Calculated properties

[DFT (PBEsol)] diffusion of the N vacancy along the Σ11 (113)[1-10] symmetric tilt grain boundary in rock-salt TiN (remark: not checked against measurements): segregation energy from the same defect in bulk TiN (negative if bound) = 0.07 eV